Simulation summary

| Crystal | Symmetry | Case | Method | Remark | Result |
|---|---|---|---|---|---|
| ordered Hf0.5Zr0.5O2 | Pc | W_Hf–O_i complex, polar orthorhombic phase, Hf and Zr in alternate (001) planes, charge +1, spin 1/2, about C1 symmetry, nucleus: O with 1 W at 1.95 Å, 1 O at 1.97 Å and 2 Zr at 2.31 to 2.53 Å, part of the defect and with the most spin | r²SCAN on HSE06 geometries | this charge is never the stable one | quadrupole coupling eQVzz/h of ¹⁷O -6.26 MHz; net spin on the atom (in its Voronoi cell) 0.564 electrons |
| wurtzite AlN | P63mc | Mo on Al's site, charge -1, spin 2, about C1 symmetry, nucleus: Al with 4 N at 1.86 to 1.91 Å, 3.13 Å from the atom with the most spin | PBEsol on HSE06 geometries | the sign means little, as η is near 1 | quadrupole coupling eQVzz/h of ²⁷Al -3.29 MHz |
| C2H5 on Ru(0001) with 5.9 preadsorbed CH3 per nm² | - | lateral cell area: 1.02 nm² | r²SCAN+rVV10//rev-vdW-DF2 | the same calculation in rev-vdW-DF2 missed its lab check on clean surfaces | formation energy (against CH4(g) and H2(g)) 1.20 eV; change in adsorption energy from the clean surface (positive if weaker) 0.48 eV |
| ClF3 adsorbed on bare hexagonal La2O3(0001) | - | adsorbed as the whole molecule, 0.83 per square nanometre | r²SCAN+rVV10 | at best metastable, as a reacted form is lower in r2SCAN+rVV10 | deformation energy of the surface 0.57 eV; deformation energy of the adsorbate 0.78 eV; interaction energy of the deformed adsorbate and surface -3.33 eV; nonlocal dispersion term of the adsorption energy -0.24 eV; zero-point energy change on adsorption 0.01 eV; highest harmonic wavenumber of the adsorbate 561 cm-1 |
| clean Ti(0001) | - | ordered monolayer of the amine C8H19N (R-NH2 → RNH2*, R = octyl), 2-molecule cell, 3.85 molecules/nm² | r²SCAN+rVV10 on rev-vdW-DF2 geometries | this kind of calculation missed its lab check; r2SCAN+rVV10's magnetism here may be an artefact; such changes were mostly too negative; without spin, though the layer may be magnetic | change in work function on coating -2.63 eV |
| the reaction Ir(acac)3* → Ir(CH3C(O)CC(CH3)O)(acac)2* + H* on Ir(111) precovered with 11.2 Al per nm² | - | 1.61 nm² cell, acac: acetylacetonate | harmonic transition-state theory on RPBE//rev-vdW-DF2 | the surface itself rearranges; the layer rearranges into a higher form than its reference, and a lower one may exist; the search may have missed a lower arrangement of the layer; may be too fast, as any rise to the separated fragments isn't counted; the reactant is unbound in this method, so this means little | log10 of the forward rate constant in s⁻¹ (200 °C) -0.2; log10 of the forward rate constant in s⁻¹ (300 °C) 2.1; log10 of the forward rate constant in s⁻¹ (400 °C) 3.8 |
| amorphous indium gallium zinc oxide with an atomic ratio of In:Ga:Zn = 2:1:2 | - | O atom (bonded to 2 In and 1 Zn; 3.51 Å from the defect) at interstitial H (charge +1; as a hydroxyl; nearest metals Zn at 2.5 Å, Ga at 2.5 Å, Zn at 2.5 Å, In at 2.7 Å and In at 2.7 Å) | HSE06 on r²SCAN geometries | such values missed their lab check; a learned potential made the glass; includes a lasting rearrangement of the glass | quadrupole coupling C_Q of ¹⁷O 3.82 MHz |
| aqueous conversion of [Cu(C5H8NO2)(H2O)4]⁺ (octahedral, doublet, ligand bound by 1 amine N and 1 carboxyl O) to [Cu(C5H8NO2)(H2O)2]⁺ (square planar, doublet, ligand bound by 1 amine N and 1 carboxyl O) | - | balanced by liquid water; ligand, in any protonation state: L-prolinate | r²SCAN-D4/SMD//B3LYP-D4 with no outer waters | not checked against measurements | standard Gibbs energy change at 25 °C 4.6 kJ/mol |
| GaSb (F-43m) with Sn on 6.25% of the Ga sites (1.1×10²¹ cm⁻³) | - | periodic array of neutral dopants, at the undoped r2SCAN+rVV10 lattice, no spin-orbit coupling | HSE06 on r²SCAN geometries | not checked against measurements | number of free electrons per dopant 1; calculated band gap of the undoped host 0.838 eV |
| La,F-codoped polar orthorhombic HfO2 (Pca2₁) with La on 12.5% of cation sites and F on 6.25% of anion sites | - | zero external stress, one Hf28La4O60F4 SQS supercell, one domain, index 1 for the long axis and 3 for the polar axis, pointing along P relative to fluorite | r²SCAN+rVV10 | - | clamped-ion piezoelectric constant e33 0.53 C/m²; internal-strain part of the piezoelectric constant e33 -1.64 C/m²; clamped-ion elastic constant C33 416 GPa |
| bond scission of adsorbed WO(C6H6) that gives W(C6H6)* and O* on tungsten (110) | - | - | RPBE//rev-vdW-DF2 | this method puts whole depositions too far uphill; an adsorbate's ring lies on the surface, and has nearly left its metal | reaction energy (each species adsorbed separately) 0.15 eV |
| TiC | Fm-3m | bismuth diffusing by the vacancy mechanism, replacing titanium, with a titanium-site vacancy as its partner | r2SCAN | - | Bader charge of Bi (at the transition state) 1.14 e; magnetic moment of Bi (at the transition state) 0 μB; relaxation volume (at the transition state) 17.2 Å³; shortest Bi-C distance (at the transition state) 2.21 Å |
| MgO | - | Ni_Mg center, N↑ − N↓ equivalent to 2 μB at q = 0 and 1 μB at q = -1 | HSE06 + one-dimensional multiphonon theory | such values missed their lab check badly, and real capture can be far faster | direct multiphonon capture cross-section at 300 K (electron capture at charge 0) 2.3e-16 cm²; direct multiphonon capture cross-section at 150 K (electron capture at charge 0) 3.3e-16 cm²; direct multiphonon capture cross-section at 450 K (electron capture at charge 0) 1.8e-16 cm²; direct multiphonon capture coefficient at 300 K (electron capture at charge 0) 4.5e-09 cm³/s; activation energy of the capture cross-section near 300 K (electron capture at charge 0) -0.01 eV |
| alpha-quartz SiO2 | P3221 | As_Si–Hf_Si complex, charge 0, spin 1/2, about C1 symmetry, nucleus: O with 2 Si at 1.62 to 1.63 Å, 4.23 Å from the atom with the most spin | DD-PBE0 on HSE06 geometries | this charge is never the stable one | isotropic ¹⁷O hyperfine coupling a -3.99 MHz; axial ¹⁷O hyperfine coupling b (A∥ = a + 2b) -2.38 MHz; quadrupole coupling eQVzz/h of ¹⁷O -5.24 MHz; net spin on the atom (in its Voronoi cell) 0.012 electrons |
| EtOH adsorbed on graphite(0001) | - | coverage 0.77 per nm², intact | rev-vdW-DF2//r²SCAN+rVV10 | - | adsorption energy (negative if bound) -0.28 eV |
| amorphous indium gallium zinc oxide with an atomic ratio of In:Ga:Zn = 1:2:1 | - | O atom (bonded to 2 In, 1 Ga and 1 Zn; 2.87 Å from the defect) at interstitial H (charge +1; as a hydroxyl; nearest metals Ga at 2.3 Å, Ga at 2.6 Å, In at 2.7 Å, Ga at 2.8 Å and In at 3.0 Å) | LAK on r²SCAN geometries | such values missed their lab check; a learned potential made the glass | quadrupole coupling C_Q of ¹⁷O -3.37 MHz |
| beta-Ga2O3 | - | Hf_Ga–Mg_Ga complex, charge +1, spin 1/2, on the Ga site with 6 O at a mean 2.00 Å and the Ga site with 6 O at a mean 2.00 Å, about C1 symmetry, nucleus: Ga with 4 O at 1.81 to 1.92 Å, 1.92 Å from the atom with the most spin | DD-PBE0 on HSE06 geometries | - | quadrupole coupling eQVzz/h of ⁶⁹Ga 34.6 MHz; net spin on the atom (in its Voronoi cell) -0.005 electrons |
| a single Cu adatom at an A step (with a square microfacet) of Au(111) | - | - | r²SCAN+rVV10 | this method missed its lab check on metal adatoms | adsorption energy at the step's foot, from the free atom (negative if bound) -3.798 eV |
| reaction SiCl* → Cl* + Si* on Si-terminated NiSi2(111) precovered with 15.6 Si per nm² | - | lateral cell area: 1.15 nm² | r²SCAN+rVV10//rev-vdW-DF2 | not checked against measurements; the surface itself rearranges | reaction energy (each species adsorbed separately) 0.21 eV |
| polar orthorhombic (Pca21) HfO2 with Y on 6.25% of the cation sites and compensating vacancies on 1.56% of the O sites | - | (111) film at +3% biaxial strain, one quasi-random Hf30Y2O63 cell, uniform polarization reversal with oxygen crossing the cation planes, through Pbcm | LDA | the same calculation in r2SCAN+rVV10 missed its lab check; real films switch at far lower fields | intrinsic coercive field from the path's steepest slope (forward) 22.7 MV/cm; intrinsic coercive field from the path's steepest slope (backward) 20.8 MV/cm |
| InP | - | Nb_In center, N↑ − N↓ equivalent to 1 μB at q = +1 and 2 μB at q = 0 | HISS | - | mass-weighted displacement ΔQ between the charge states (+1/0) 1.46 amu^½ Å; largest displacement of an atom between the charge states (+1/0) 0.06 Å |
| monoclinic HfO2 | P21/c | Os_Hf center, charge state -3, total spin 1/2, approximate point group C1 | r²SCAN on HSE06 geometries | this charge is never the stable one | net spin on all the Hf atoms -0.04 electrons; net spin on all the O atoms 0.17 electrons; net spin on all the Os atoms 0.87 electrons |
| hydroxylated wurtzite ZnO(10-10) with 3.0 on-top OH, 3.0 μ-OH and 3.0 H2O per square nanometre | - | surface O atom (bonded to Mo of the adsorbate; accepting an H bond from O; 2.0 Å above the adsorbate-free surface's top heavy atom) beside reacted MoF6 (turned into F6MoO (with O from the slab, on Zn)), adsorbed at an areal density of 0.75/nm² | r²SCAN on r²SCAN+rVV10 geometries | other products may be lower; less sure, as electrons probably drifted into a level that the hole pulls down | Bader charge of O (with the core hole, counting its charge) -0.51 e |
| amorphous indium gallium zinc oxide with an atomic ratio of In:Ga:Zn = 1:3:6 | - | Zn atom (bonded to 5 O; 3.50 Å from the defect) at interstitial H (charge -1; as a hydroxyl; nearest metals Zn at 2.3 Å, Zn at 2.3 Å, Zn at 2.6 Å, Zn at 2.7 Å and In at 2.8 Å) | r2SCAN | such values missed their lab check; a learned potential made the glass; metals trap two of the electrons, and in HSE06 such forms are almost never as stable as charge +1; the sign means little, as η is near 1 | quadrupole coupling C_Q of ⁶⁷Zn 5.1 MHz; field-gradient asymmetry η 0.99 |